[LDA] CuGe (11-20) in P6₃/mmc, #194, 11.3 Å film (remark: doubtful: it includes the strain energy of another functional's geometry): surface energy per unit area = 1.4 J/m^2
[r²SCAN+SOC] Sc₂HfIr₂ (11-20) in P-3m1, #164, 6.7 Å film (remark: doubtful: it includes the strain energy of another functional's geometry): surface energy per unit area = 1.8 J/m^2
[MS1] Ga₂SSeTe (010) in Cm, #8, 3.9 Å film (remark: doubtful: it includes the strain energy of another functional's geometry): surface energy per unit area = 0.2 J/m^2
[HSE03] PdNi₂P (010) in Cmcm, #63, 8.3 Å film (remark: doubtful: it includes the strain energy of another functional's geometry): surface energy per unit area = 1.5 J/m^2
[r²SCAN] Au₂Cu₈Ge (110) in C2/m, #12, 9.6 Å film: surface energy per unit area = 1.4 J/m^2
[GGA-PBEsol] CaTi₂Ir₂ (100) in I4/mmm, #139, 8.4 Å film: surface energy per unit area = 1.8 J/m^2
[LAK] MgBe₂S₃ (010) in Cc, #9, 5.5 Å film (remark: doubtful: it includes the strain energy of another functional's geometry): surface energy per unit area = 0.7 J/m^2
[HSE] RhAu₃Cu₄ (100) in C2/m, #12, 10.0 Å film (remark: doubtful: it includes the strain energy of another functional's geometry): surface energy per unit area = 1.4 J/m^2